* Cu at the Ir/β-Si3N4 coincidence phase boundary, (111) plane of Ir against (0001) plane of β-Si3N4, one solute atom per 1.60 nm², matched at 25:3 surface cells, rotated by 30°, Si3N4 strained by 3.2% and 3.2%: r2SCAN (remark: this method missed its lab check; an idealized interface, with no sites tried inside the Si3N4; may not be fully relaxed) Rice-Wang change in the work of separation per solute atom (negative if embrittling) (solute on the Ir fracture surface) 0.45 eV, change in the work of separation per area (solute on the Ir fracture surface) 0.05 J/m²
* Cu3Al in Pmmn, 0.2 at.% excess Cu, with the a axis shorter than b: r²SCAN + dilute-defect thermodynamics (remark: this method missed its lab check on diffusion in compounds) effective activation energy at 300 °C of diffusion by the Al vacancy, formation plus migration (along b) 2.21 eV, effective activation energy at 300 °C of diffusion by the Cu vacancy, formation plus migration (along b) 1.98 eV, effective activation energy at 300 °C of diffusion by the Cu antisite-vacancy pair, formation plus migration (along b) 2.02 eV, effective activation energy at 300 °C of diffusion by the Cu interstitial, formation plus migration (along b) 3.22 eV
* gas-phase dissociation GeH2(NMe3)⁻ (in loosely held pieces) → GeH(NMe3) + H⁻: ωB97M-V//ωB97X-D3(BJ) (remark: not checked against measurements) dissociation energy at 0 K 2.31 eV
* gas-phase reaction CH3CH(CH3)OH → CH3CHCH2 + H2O: transition-state theory on r²SCAN-D4//PBE0-D3(BJ) with Lindemann falloff (remark: the same calculation in ωB97M-V missed its lab check on main-group rates) log10 of the rate constant in s⁻¹ (300 °C, in 100 Pa of N2) -9.2
* zinc oxide, iron interstitial defect: DD-RSH-CAM (remark: this charge state isn't settled) distance from the Fe atom to its nearest neighbour, O (charge +3) 1.83 Å, distance from the Fe atom to its nearest neighbour, O (charge +2) 1.90 Å
* the reaction BO* → B* + O* on Mo(321): non-spin-polarized r²SCAN+rVV10//rev-vdW-DF2 in VASP (remark: the same calculation in rev-vdW-DF2 missed its lab check; these minima needn't be the lowest) forward barrier from the local minimum just before the transition state 0.888 eV, reverse barrier from the local minimum just after the transition state 0.452 eV
* 2H-tungsten disulfide in P6_3/mmc, vanadium-for-tungsten substitution: DD-RSH-CAM (remark: this method missed its lab check on levels) zero phonon line (electron capture at charge 0) 1.33 eV, relaxation energy (electron capture at charge 0) 0.02 eV, emission peak if radiative (electron capture at charge 0) 1.31 eV, emission width at 300 K (electron capture at charge 0) 0.07 eV
* amorphous SiO2 film surface with an areal OH density of 4.1/nm², reaction O-[C4H12NSi]* + CoCp2 → O-Co(C5H5)* + [C4H12NSi]C5H5 (CoCp2 = bis(cyclopentadienyl)cobalt) at a full inhibitor layer of bis(dimethylamino)dimethylsilane (bound by SiMe2(NMe2)2 + H* → SiC4H12N* + C2H7N; 2.1 per nm²), less one molecule per cell,, 1.45 nm² cell, gas at 10 Pa: transition-state theory on HSE06-D3(BJ)//r²SCAN+rVV10 (remark: not checked against measurements; from a constrained structure, not a true saddle; one patch of a glass that a learned potential made; the reference layer relaxed to a lower form; the slab has a lower form; with estimated vibrations) log10 of the rate constant of the reaction from the adsorbed state in s⁻¹ (250 °C) -22.8